At the ωB97M-V//ωB97X-D3(BJ) level, the gas-phase dissociative electron attachment e⁻ + PbOCl2 → PbOCl⁻ + Cl (remark: not checked against measurements) shows a thermochemical threshold energy at 0 K of -1.42 eV.